Experiment gives SiC (cubic, F-43m) a smallest direct gap of 6.0 eV (300 K). At the HSE06@PBE level, 4H-silicon carbide shows a computed smallest valence-to-conduction band gap at the same k-point of 4.410 eV.